Calculated properties

α-quartz SiO2 [P3_221], carbon-sulfur pair (C_Si–S_O), charge 0, C1 symmetry, local vibrational mode: the 2nd highest of 3, in a phonon gap; r2SCAN (remark: may lie within the host's longitudinal optical band); angle of the mode eigenvector to the crystallographic c axis at the defect's carbon atom 87 deg
4H-SiC, hydrogen-oxygen pair (H_i–O_i), 4H polytype, charge +1, Cs symmetry, local vibrational mode: the 7th highest of 7, in a phonon gap; r2SCAN; angle of the mode eigenvector to the crystallographic c axis at the defect's oxygen atom 14 deg